| Compound | Space group | System | Functional | Result | lab value |
|---|---|---|---|---|---|
| TaTiSi4 | F222 | 1 + 1 superlattice | PET-OMat-S (machine-learned potential) | Hill-averaged shear modulus GH 116.2 GPa; modulus of elasticity (Hill average) 280.8 GPa; polycrystalline Poisson's ratio ν (Hill average) 0.208; longitudinal acoustic velocity (polycrystalline average) 6.945 km s⁻¹; speed of sound (shear waves, polycrystal) 4.218 km s⁻¹; Debye temperature from elastic constants 569.6 K | - |
| 2H-GaP | - | - | GGA-PBEsol | Hill-averaged shear modulus GH 52.58 GPa; modulus of elasticity (Hill average) 130.7 GPa; C11 161.7 GPa; C12 53.43 GPa; C13 35.65 GPa; C33 188.8 GPa | GaP (F-43m): shear modulus = 56.5 GPa, Young's modulus = 140 GPa |